DFT results

Compound  Space group  Functional  Drude plasma frequency [eV]  Fermi-surface rms average of v<sub>F</sub> [×10⁵ m/s]  Interconnect figure of merit ρλ [×10⁻¹⁶ Ω m²]  Smallest intraband plasma frequency [eV]  ħω_p (max) [eV]  Product of bulk resistivity and mean free path (ρ<sub>0λ</sub>) along the optimal axis [×10⁻¹⁶ Ω m²]
GaAuLa  #44  r²SCAN  2.91  4.24  27.9  2.82  2.99  23.5